CrFe₅Ir₆ [Immm, orthorhombic] by r2SCAN meta-GGA → magnitude of ms(Cr) with SOC 2.56 μ_B, magnitude of ms(Fe) with SOC 3.22 μ_B
Ti₆ZnGa [P4/mmm, tetragonal] by r2SCAN meta-GGA → distance between the nearest titanium and gallium atoms 2.83 Å, NN Ti–Ti separation 2.83 Å, distance between the nearest titanium and zinc atoms 2.84 Å
Zn2AlSb(OH)12 [P-3] by HSE06 hybrid DFT → theoretical smallest valence-to-conduction band separation at the same k-point 5.25 eV, bandgap calculated with spin–orbit coupling (SOC) 4.80 eV, theoretical minimum vertical band gap in the presence of SOC 5.25 eV
RhPtZn [Pm, monoclinic] by r2SCAN meta-GGA → distance between the nearest platinum and zinc atoms 2.60 Å, distance between the nearest rhodium and zinc atoms 2.62 Å
BaGaBi2 [C2/c] by r2SCAN+rVV10 → Fermi-level density of states 0.43 per eV per atom
Cs3Mo6O2(PO4)2(P2O7)4 [P-1] by r2SCAN+U → compression modulus 48 GPa
Sb3As2 [R-3m] by r2SCAN+rVV10 → imaginary part of the dielectric constant due to interband transitions at 0.5 eV 119, imaginary part of the dielectric constant due to interband transitions at 0.75 eV 61, imaginary part of the dielectric constant due to interband transitions at 1 eV 55, imaginary part of the dielectric constant due to interband transitions at 1.25 eV 57, imaginary part of the dielectric constant due to interband transitions at 1.5 eV 25, imaginary part of the dielectric constant due to interband transitions at 2 eV 9.4
TiPdAl₅ [P4/mmm, tetragonal] by r2SCAN meta-GGA → (ρλ)_max (worst transport axis) 29.3 ×10⁻¹⁶ Ω m²